DFT results

Calculations on the reaction O-H* + ZrCl4 → O-ZrCl3* + HCl at a full inhibitor layer of (dimethylamino)trimethylsilane (bound by SiMe3(NMe2) + H* → SiC3H9* + C2H7N; 2.8 per nm²), less one molecule per cell, on amorphous SiO2 film surface with an areal OH density of 4.1/nm² (1.45 nm² slab cell, gas phase at 10 Pa) with transition-state theory on rev-vdW-DF2//r2SCAN+rVV10 (remark: not checked against measurements; one patch of a glass that a learned potential made; the slab has a lower form; with estimated vibrations) yield an Arrhenius E_a of the reaction from the adsorbed state at 250 °C of 0.59 eV, a base-10 logarithm of the unimolecular rate constant from the adsorbed state in s⁻¹ at 250 °C of 7.4, a log10 of the reverse rate constant in s⁻¹ at 250 °C of 11.0, an Arrhenius desorption energy E_des of the gaseous product, T = 250 °C of 0.33 eV, a log10 k in s⁻¹ for the product desorption step at 250 °C of 12.4 and a base-10 logarithm of the reactive sticking coefficient, 250 °C of -3.0.
Calculations on the reaction Ru(tmm)(CO)3 → Ru(tmm)(CO)2* + CO* (Ru(tmm)(CO)3 = tricarbonyl(trimethylenemethane)ruthenium) at a full inhibitor layer of (dimethylamino)trimethylsilane (bound by SiMe3(NMe2) → SiC5H14N* + ½ H2; 2.0 per nm²), less one molecule per cell, on bare Mo(110) slab (1.54 nm² slab cell, gas phase at 10 Pa) with transition-state theory on optB88-vdW//r2SCAN+rVV10 (remark: not checked against measurements; from a constrained structure, not a true saddle; with estimated vibrations) yield an Arrhenius E_a of the reaction from the adsorbed state at 250 °C of 0.50 eV, a base-10 logarithm of the unimolecular rate constant from the adsorbed state in s⁻¹ at 250 °C of 8.2, a log10 of the reverse rate constant in s⁻¹ at 250 °C of 12.3 and a log10 of the forward rate per site in s⁻¹ at 250 °C, ignoring the reverse reaction of 4.2.
With transition-state theory on r2SCAN+rVV10, we obtain for the reaction N-H* + MoCl5 → N-MoCl4* + HCl at a full inhibitor layer of 1,2,4-triazole (bound by triazole + NH2* → C2H2N3* + NH3; 3.4 per nm²), less one molecule per cell, on non-crystalline Si3N4 with 4.3 surface NH2 and 4.3 surface NH per square nanometer (1.16 nm² slab cell, gas phase at 10 Pa) (remark: not checked against measurements; an unconfirmed saddle; its edge-sharing tetrahedra may be unusually reactive; one patch of a glass that a learned potential made; the slab has a lower form; with estimated vibrations) an Arrhenius E_a of the reaction from the adsorbed state at 400 °C of 1.54 eV, a log10 of the forward prefactor in s⁻¹ at 400 °C, with the adsorbed state as the initial state of 13.2, a base-10 logarithm of the unimolecular rate constant from the adsorbed state in s⁻¹ at 400 °C of 1.7, a log10 of the reverse rate constant in s⁻¹ at 400 °C of 11.0 and a base-10 logarithm of the reactive sticking coefficient, 400 °C of -4.5.
With transition-state theory on r2SCAN+rVV10, we obtain for the reaction RuCp2 → C10H9Ru* + H* (by C-H scission; RuCp2 = bis(cyclopentadienyl)ruthenium) at a full inhibitor layer of pyridine (bound by pyridine → pyridine*; 2.5 per nm²), less one molecule per cell, on bare Ru(0001) slab (1.57 nm² slab cell, gas phase at 10 Pa) (remark: not checked against measurements; from a constrained structure, not a true saddle; with estimated vibrations) an Arrhenius E_a of the reaction from the adsorbed state at 250 °C of 0.14 eV, a log10 of the forward prefactor in s⁻¹ at 250 °C, with the adsorbed state as the initial state of 13.1, a base-10 logarithm of the unimolecular rate constant from the adsorbed state in s⁻¹ at 250 °C of 11.7, a log10 of the reverse rate constant in s⁻¹ at 250 °C of 7.4 and a base-10 logarithm of the reactive sticking coefficient, 250 °C of 0.0.